First-principles data

[r²SCAN] Ga7BN8 (Cm): optical dielectric constant calculated with r2SCAN = 5.44
[HSE06] BaGa2B2O7 (Cmcm), V(O)^× center: change in net spin moment caused by a single vacancy = 0.00 Bohr magnetons
[r2SCAN+D4] 1T-ZrTe2 (P-3m1): exfoliation energy normalised by in-plane area = 16.1 meV Å⁻², non-dispersion part of the exfoliation energy = 6.02 meV Å⁻²
[r²SCAN] hexagonal Mg2Ni: total magnetic moment per atom = 0.0 Bohr magnetons per atom
[r²SCAN] KBa3Pt8 (R3m): cell volume per atom = 21 Å3/atom
[r2SCAN+rVV10] Li2MgGe (F-43m): theoretical density = 2.82 g cm⁻³, energy relative to competing phases = 18 meV per atom, E_coh per atom = 2.65 eV per atom
[r2SCAN+rVV10] SrCu2As2 (I4/mmm): total magnetic moment per atom = 0.0 Bohr magnetons per atom
[r²SCAN] Ti3GeO8 (P2/m): theoretical density = 4.70 g cm⁻³, energy relative to competing phases = 15 meV per atom, E_coh per atom = 6.32 eV per atom